Simulation summary

an O vacancy near the interface of amorphous Al2O3 on amorphous InGa3Zn2O8, 0.4 Å into the amorphous Al2O3 from interface 2, at a site bonded to 2 Al + 1 Ga + 1 In; HSE06 (remark: one site in one model; a metastable level; a nearby site is lower; a lower state of another sort isn't counted; this method missed its lab check); +1/0 trap level above the valence band edge of amorphous InGa3Zn2O8 2.74 eV; CTL (+1/0) depth below the a-InGa3Zn2O8 CBM 0.12 eV; +1/0 trap level above the valence band edge of amorphous Al2O3 2.37 eV; CTL (+1/0) depth below the a-Al2O3 CBM 3.07 eV